compound & symmetry & case & theory & result \\
\hline
Cu₆MgGe (copper magnesium germanide) & No. 38 & - & LDA & computed band gap 0.00 eV \\
PbFI & - & two-dimensional crystal, uniaxially strained in-plane by +2%, normal to a shortest lattice vector & HSE06 & computed smallest direct gap 3.575 eV; energy relative to the unstrained cell 1.329 meV/atom; uniaxial stress, positive in tension 0.945 N/m \\
NbNi₃Ge₂ (niobium nickel germanide) & No. 194 & - & r2SCAN & volume 12.8 Å³/atom \\
SrTe3 & P-421m & - & HSE06 & volume 33.2 Å³/atom \\